r2SCAN+rVV10 predicts that the ligand transfer F* + Hacac → acac* + HF, which hands acac to a top Y atom (originally bonded to 8 F) on (010) facet of YF₃ (1.66 nm² surface cell) has a new O–Y bond length in the product of 2.24 Å.